Simulation summary

With r2SCAN ΔSCF on r2SCAN+rVV10 geometries, we obtain for a surface Hf atom (bonded to 5 O and 2 F, and to F of the adsorbate; 1.4 Å below the adsorbate-free surface's top heavy atom) beside intact adsorbed BF3 on F-terminated monoclinic HfO2(001) (7.6 bridging F/nm²) (coverage 0.95 per nm²) (remark: its lab check passed, but had no case like this; one of several forms of this termination; the surface is metastable, as it has a lower form; its calibration, in a metal, may not carry over; less sure for a transition metal in a compound) a binding energy Eb of the hafnium 4f7/2 level with respect to the vacuum level of the surface without adsorbates (calibrated to one measured line) of 23.30 eV.